Calculated properties

With r2SCAN+rVV10, we obtain for Si_2O≡Si dangling bond near the Si(001)/Al2O3 interface (0.6 Å into the Si from interface 2, the lower (001) face of Si against Al2O3, total charge 0, reaction: Si-F + H2O → Si-OH + HF) (remark: one path at one site in one model; an end point may not be fully relaxed; the path dips below its end; not checked against measurements) a FS energy vs. lone neutral passivated center and H2O(g) of 0.17 eV.
Calculations on a near-interface Si dangling bond with three O back-bonds at SiO2/Si-strained Si0.5Ge0.5(001) (3.6 Å into the amorphous SiO2 from interface 2, total charge 0, reaction: Si-F + H2O → Si-OH + HF) with HSE06 (remark: one path at one site in one model; the products have a lower arrangement; not checked against measurements) yield a FS energy vs. lone neutral passivated center and H2O(g) of 0.63 eV.
With HSE06, we obtain for AsGaIn≡As• near Al2O3 on As-terminated In0.5Ga0.5As(001) (1.4 Å into the In0.5Ga0.5As from interface 2, the lower As-terminated (001) face of In0.5Ga0.5As against Al2O3, total charge 0, reaction: among the atoms of As-Cl + H2O, a step that breaks As-Cl, Al-O, Al-O and O-H and forms As-O, O-H, O-Al, Al-Cl and Al-O) (remark: one path at one site in one model; an end point may not be fully relaxed; not checked against measurements) a FS energy vs. lone neutral passivated center and H2O(g) of 0.89 eV.
Calculations on a near-interface Si dangling bond with three C back-bonds at SiO2/4H-SiC(11-20) (0.8 Å into the 4H-SiC from interface 1, total charge 0, reaction: Si-H + H2O → Si-OH + H2) with HSE06 (remark: one path at one site in one model; the products have a lower arrangement; not checked against measurements) yield a FS energy vs. lone neutral passivated center and H2O(g) of 1.19 eV.